Simulation summary

gallium nitride (GaN) [P6$_3$mc], substitutional O on the N site at a mixed-type threading dislocation with b = a + c, b = 1/3⟨11-23⟩, line direction [0001], slip plane (1-100), lowest-energy core found, one defect every 10.4 Å along the line | dielectric-dependent r2SCAN hybrid on r2SCAN geometries (remark: the same calculation in r2SCAN missed its lab check in Si; may not be converged with the cell's size) | E$_b$ to the dislocation (q = +1, E$_b$ > 0 attractive) 1.40 eV
hydroxylated α-quartz SiO$_2$(0001) (9.7 geminal silanols/nm²), ordered monolayer of the aminosilane C15H35NSi (O-H* + R-SiMe2(NMe2) → O-SiMe2R* + HNMe2, R = undecyl) | optB88-vdW on rev-vdW-DF2 geometries (remark: this kind of calculation missed its lab check) | surface density that minimises the energy per adsorbed molecule (1.95, 2.44 and 3.25 compared) 1.95 molecules/nm²